Computed values

Crystal  Symmetry  Functional  Field gradient Vzz (Ir) [×10²¹ V/m²]  Field gradient's asymmetry (Ir)  Quadrupole coupling size (Ir) [MHz]  Highest NQR line (Ir) [MHz]
intermetallic Ni$_{5}$Rh$_{6}$Ir  Cmmm  DFT (r2SCAN)  -4.00  0.32  78.9  40.1